Calculated properties

1. trigonal NiIr2 (space group P-3m1, trigonal), on the lattice of RuIr2: GGA-PBEsol total magnetic moment per atom 0.15 μB per atom
2. La4TeSe3Cl4 (space group Fmm2): r2SCAN meta-GGA (remark: doubtful: it includes the strain energy of another functional's geometry) E_f -2.40 eV atom⁻¹
3. rhombohedral Ge5SSe3Te (space group R3m, rhombohedral): DFT-LDA E_f -0.21 eV atom⁻¹
4. cubic ordered Ba0.5Sr0.25Ca0.25 (space group F-43m, cubic): r2SCAN meta-GGA E_f 0.01 eV atom⁻¹